DFT results

r2SCAN meta-GGA run on Cu2Sb-type MnAlGe [P4/nmm] finished: elongation of the equilibrium shape = 1.09, flatness of the equilibrium shape = 1, share of the equilibrium shape on its main form of face = 50 %, mean surface energy of the equilibrium shape = 1.256 J/m², formation energy of a 5 nm particle = -0.047 eV per atom, sphericity of the equilibrium shape = 0.94
r2SCAN meta-GGA run on KCu₄(PO₄)₃ [P1̄] finished: elongation of the equilibrium shape = 1.05, flatness of the equilibrium shape = 1.49, share of the equilibrium shape on its main form of face = 24 %, mean surface energy of the equilibrium shape = 0.495 J/m², formation energy of a 5 nm particle = -1.736 eV per atom, sphericity of the equilibrium shape = 0.88
r2SCAN+rVV10 run on GaMo₄Te₄Se₄ [F4̄3m] finished: elongation of the equilibrium shape = 1, flatness of the equilibrium shape = 1, share of the equilibrium shape on its main form of face = 99 %, mean surface energy of the equilibrium shape = 0.50 J/m², formation energy of a 5 nm particle = -0.438 eV per atom, sphericity of the equilibrium shape = 0.809
r2SCAN meta-GGA run on Sc₁₂Co₆Al [Im3̄] finished: elongation of the equilibrium shape = 1, flatness of the equilibrium shape = 1, mean surface energy of the equilibrium shape = 1.517 J/m², formation energy of a 5 nm particle = 0.025 eV per atom, sphericity of the equilibrium shape = 0.99
r2SCAN meta-GGA run on Ni₂AuSn₄ [R3̄m] finished: elongation of the equilibrium shape = 1.14, flatness of the equilibrium shape = 1, share of the equilibrium shape on its main form of face = 34 %, mean surface energy of the equilibrium shape = 0.889 J/m², formation energy of a 5 nm particle = -0.042 eV per atom, sphericity of the equilibrium shape = 0.95
r2SCAN meta-GGA run on Ba₆Ir [Pnma] finished: elongation of the equilibrium shape = 1.01, flatness of the equilibrium shape = 1.026, share of the equilibrium shape on its main form of face = 29 %, mean surface energy of the equilibrium shape = 0.29 J/m², formation energy of a 5 nm particle = -0.058 eV per atom, sphericity of the equilibrium shape = 0.94
r2SCAN meta-GGA run on InTi₃N₂ [P6₃/mmc] finished: elongation of the equilibrium shape = 1.19, flatness of the equilibrium shape = 1, share of the equilibrium shape on its main form of face = 40 %, mean surface energy of the equilibrium shape = 1.696 J/m², formation energy of a 5 nm particle = -1.272 eV per atom, sphericity of the equilibrium shape = 0.93
r2SCAN meta-GGA run on Li₃As [P6₃/mmc] finished: elongation of the equilibrium shape = 1.03, flatness of the equilibrium shape = 1, share of the equilibrium shape on its main form of face = 64 %, mean surface energy of the equilibrium shape = 0.505 J/m², formation energy of a 5 nm particle = -0.752 eV per atom, sphericity of the equilibrium shape = 0.85
r2SCAN+rVV10 run on Gd₃AsS₂ [P3̄m1] finished: elongation of the equilibrium shape = 1, flatness of the equilibrium shape = 1.01, share of the equilibrium shape on its main form of face = 99 %, mean surface energy of the equilibrium shape = 0.89 J/m², formation energy of a 5 nm particle = -1.956 eV per atom, sphericity of the equilibrium shape = 0.81
r2SCAN+D4 run on Nb₅S₂ [I4/mmm] finished: elongation of the equilibrium shape = 1, flatness of the equilibrium shape = 5.82, share of the equilibrium shape on its main form of face = 74 %, mean surface energy of the equilibrium shape = 0.66 J/m², formation energy of a 5 nm particle = -0.529 eV per atom, sphericity of the equilibrium shape = 0.58
r2SCAN+rVV10 run on Ca₂Pd₂Al [C2/c] finished: elongation of the equilibrium shape = 1.07, flatness of the equilibrium shape = 1.05, share of the equilibrium shape on its main form of face = 19 %, mean surface energy of the equilibrium shape = 1.148 J/m², formation energy of a 5 nm particle = -0.573 eV per atom, sphericity of the equilibrium shape = 0.96
r2SCAN meta-GGA run on Ho₄Sb₃ [I4̄3d] finished: elongation of the equilibrium shape = 1, flatness of the equilibrium shape = 1, share of the equilibrium shape on its main form of face = 46 %, mean surface energy of the equilibrium shape = 1.03 J/m², formation energy of a 5 nm particle = -0.938 eV per atom, sphericity of the equilibrium shape = 0.98
r2SCAN meta-GGA run on MnNiP₂ [Pmc2₁] finished: elongation of the equilibrium shape = 1.04, flatness of the equilibrium shape = 1.08, mean surface energy of the equilibrium shape = 1.06 J/m², formation energy of a 5 nm particle = -0.382 eV per atom
r2SCAN+rVV10 run on Li₂PtSn₂ [I4₁/amd] finished: elongation of the equilibrium shape = 1, flatness of the equilibrium shape = 1.128, share of the equilibrium shape on its main form of face = 31 %, mean surface energy of the equilibrium shape = 0.91 J/m², formation energy of a 5 nm particle = -0.434 eV per atom, sphericity of the equilibrium shape = 0.95
r2SCAN+rVV10 run on Ca₃Ga₂N₄ [C2/c] finished: elongation of the equilibrium shape = 1.13, flatness of the equilibrium shape = 1.007, share of the equilibrium shape on its main form of face = 21 %, mean surface energy of the equilibrium shape = 1.35 J/m², formation energy of a 5 nm particle = -0.847 eV per atom, sphericity of the equilibrium shape = 0.92
r2SCAN+U run on O3-type NaCrO₂ finished: elongation of the equilibrium shape = 1, flatness of the equilibrium shape = 1.02, share of the equilibrium shape on its main form of face = 94 %, mean surface energy of the equilibrium shape = 1.09 J/m², formation energy of a 5 nm particle = -2.172 eV per atom, sphericity of the equilibrium shape = 0.828